At the transition-state theory on r2SCAN+rVV10 level, an isolated Mo adatom at the A-type step (square microfacet) of Cu(111) (remark: this method missed its lab check on barriers; the adatom is metastable, as it's lower once it enters or rearranges the surface) shows a periphery-diffusion hopping rate per path along the foot of the step at 25 °C of 2.1e+08 s⁻¹, a periphery-diffusion hopping rate per path along the foot of the step at 100 °C of 1.4e+09 s⁻¹, a periphery-diffusion hopping rate per path along the foot of the step at 250 °C of 1.2e+10 s⁻¹ and a periphery-diffusion hopping rate per path along the foot of the step at 400 °C of 3.9e+10 s⁻¹.
At the transition-state theory on r2SCAN+rVV10 with PBEsol's prefactor level, a single Ru adatom at an A step (with a square microfacet) of Ru(0001) (remark: this method missed its lab check on barriers; the slab's magnetism may be an artefact) shows a periphery-diffusion hopping rate per path along the foot of the step at 25 °C of 6e-05 s⁻¹, a periphery-diffusion hopping rate per path along the foot of the step at 100 °C of 0.16 s⁻¹, a periphery-diffusion hopping rate per path along the foot of the step at 250 °C of 1200 s⁻¹ and a periphery-diffusion hopping rate per path along the foot of the step at 400 °C of 180000 s⁻¹.
At the transition-state theory on PBEsol level, a single Cu adatom at a B step (with a triangular microfacet) of Rh(111) (remark: the same calculation in r2SCAN+rVV10 missed its lab check on barriers) shows a periphery-diffusion hopping rate per path along the foot of the step at 25 °C of 4600 s⁻¹, a periphery-diffusion hopping rate per path along the foot of the step at 100 °C of 260000 s⁻¹, a periphery-diffusion hopping rate per path along the foot of the step at 250 °C of 2.6e+07 s⁻¹ and a periphery-diffusion hopping rate per path along the foot of the step at 400 °C of 3.3e+08 s⁻¹.